Task: estimate the PBEsol result for GaN2Sc [No. 166] (uniaxially strained by -3% along [11-20]) (remark: doubtful).
Answer: directionally averaged hole effective mass (harmonic mean) 0.704 m0

Task: estimate the PBE result for AlGa2N4Y [No. 6].
Answer: directionally averaged hole effective mass (harmonic mean) 1.751 m0